Simulation summary

## Pt<sub>2</sub>AlSbO<sub>8</sub> in Imm2, no. 44, species: H2
r²SCAN results
energy released on H<sub>2</sub> uptake: 2.33 eV per molecule
first-step gravimetric H<sub>2</sub> capacity: 0.40 %